Computed values

BiSn4Te3 [I4/mmm] / r2SCAN+rVV10 / Bi 6s PDOS per atom integrated over occupied states: 1.7 / occupied Bi 6s band center relative to the Fermi level: -10.84 eV / Bi 6p PDOS per atom integrated over occupied states: 3.3 / occupied Bi 6p band center relative to the Fermi level: -2.69 eV / Sn 5s PDOS per atom integrated over occupied states: 1.8 / occupied Sn 5s band center relative to the Fermi level: -6.47 eV
V3CoNi4 [I4/mmm] / DFT (r2SCAN) / CIE L*: 84 / a*: 0.00 / b* coordinate in CIELAB colour space: 0.00 / CIELAB chroma: 0.00
Ca3In4Al2 [C2/m] / DFT (r2SCAN) / average partial charge on calcium by Bader partitioning: 1.34 e / average partial charge on indium by Bader partitioning: -1.04 e / average partial charge on aluminum by Bader partitioning: 0.07 e
Pt8SiB2 [C2/m] / DFT (r2SCAN) / hyperbolic bandwidth: 0.00 eV / interband ε2 averaged over 800–2500 nm: 45